First-principles data

According to r2SCAN+rVV10, the fluorinated (110) surface of rutile GeO2 bearing 5.6 terminal and 5.6 bridging F atoms per nm², following uptake of 3.7 HF molecules per nm² (in-plane supercell area: 1.07 nm2) (remark: a rebuilt layer, which a real surface needn't reach; from a provisional projection; sensitive to the slab's thickness) has a mean H-O ICOHP (added H bonded to 1 O) of -9.08 eV and a mean H-O bond order ICOBI (added H bonded to 1 O) of 0.72.
At the r2SCAN+rVV10 level, fluorinated MgO(111) (13.1 nm⁻² bridging F) after adsorption of 4.4 nm⁻² HF (in-plane supercell area: 0.92 nm2) (remark: a rebuilt layer, which a real surface needn't reach; from a provisional projection) shows a mean H-O ICOHP (added H bonded to 1 O) of -9.60 eV and a mean H-O bond order ICOBI (added H bonded to 1 O) of 0.79.
According to r2SCAN+rVV10, HCl adsorbed at 0.5 nm⁻² on hydroxylated bixbyite Y2O3(111) bearing 3.1 bridge-bonded OH per nm² (in-plane supercell area: 1.94 nm2) (remark: from a provisional projection) has a mean H-O ICOHP (added H bonded to 1 O) of -9.36 eV and a mean H-O bond order ICOBI (added H bonded to 1 O) of 0.82.